Calculated properties

We ran r2SCAN+U on RbKMnFe4O9 (Cmcm) and found that its formation energy is -1.78 eV per atom.
When BaSr2CaZn4 (Pmmn) is calculated with DFT (r2SCAN), the mass density is 4.00 g/cc, the energy relative to competing phases is 33 meV/atom, the cohesive energy of the solid is 1.89 eV per atom and the density of states at the Fermi level is 0.87 per eV per atom.
We ran r2SCAN+U fit to orders, Monte Carlo on BaCo2O4 (Cmc2_1) (transition: Néel) and found that its Néel temperature T_N from a fit to the energies of magnetic orderings is 499 K.
We ran r2SCAN+U on SrNdFeO4 (I4mm) (remark: 4f moments left out) and found that its E_AFM − E_FM at the same geometry is -240.2 meV per magnetic atom, its change in the magnetic energy difference (antiparallel minus parallel) per 1% volume increase is 6.08 meV per magnetic atom, its FM/AFM ratio of local magnetic moment magnitudes is 1.02, its relative volume excess of the ferromagnetic state over the antiparallel spin state is 0.66 %, its percentage loss of antiferromagnetic stabilisation energy (vs FM) under 1% tensile volumetric strain is 2.5 % and its energy difference E_FM − E_AFM at the same geometry is 240 meV per magnetic atom.
We ran DFT (PBE) on BaFeCu2As2 (Cmcm) and found that its mean atomic volume is 19.5 A^3/atom.
We ran PBE force theorem, mean field on Co6Zn (R-3) (transition: Curie) and found that its Curie temperature T_C in the mean-field approximation (force theorem) is 1347 K.
When GdCuAs2 (P4/nmm) is calculated with DFT (r2SCAN), the formation energy is -0.92 eV per atom.
We ran DFT (r2SCAN) on Na2TeO3 (P-3) and found that its mass density is 4.06 g/cc, its energy relative to competing phases is 47 meV/atom and its cohesive energy of the solid is 3.74 eV per atom.
When RbMn2CuAs2 (I4/mmm) is calculated with r2SCAN+rVV10, the maximum local magnetic moment is 4.04 μ_B, the saturation magnetisation μ_0M_s is 0.00 T and the energy change from FM to the most stable non-FM ordering is -390 meV per magnetic atom.
When VMo2P3 (P-6m2) is calculated with DFT (r2SCAN), the modulus of rigidity is 135 GPa and the Young's modulus is 333 GPa.
When BaRu2O6 (Fm-3m) is calculated with r2SCAN+rVV10, the mean atomic volume is 12.9 A^3/atom.
We ran r2SCAN0 on AcAlF6 (R-3m) and found that its formation energy is -4.35 eV per atom.